Simulation summary

V_O + N near the interface of a-SiO₂ on a-InGaZnO₄ (model 2), z = 6.6 Å into amorphous InGaZnO₄, with z = 0 at interface 1; HISS (remark: one site in one model; a nearby site is lower; a lower state of another sort isn't counted; a lower structure may be missing; includes a wider rearrangement of the stack; an unsure charge correction; not checked against measurements); defect passivation energy, N₂ molecule reference, mid-gap Fermi level of amorphous InGaZnO₄ (negative = energy released) -0.55 eV; defect passivation energy using NH₃ precursor, 3/2 H₂ released, mid-gap Fermi level of amorphous InGaZnO₄ (negative = energy released) 0.67 eV